Computed values

| Compound | Case | Theory | Remark | Mean Br-Ir ICOHP (added Br bonded to 3 Ir, in an fcc hollow) [eV] | Mean Br-Ir bond order ICOBI (added Br bonded to 3 Ir, in an fcc hollow) |
|---|---|---|---|---|---|
| initially bare Ir(111), after adsorbing 5.2 Br per nm² | 0.76 nm² cell | r2SCAN+rVV10 | from a provisional projection | -1.57 | 0.25 |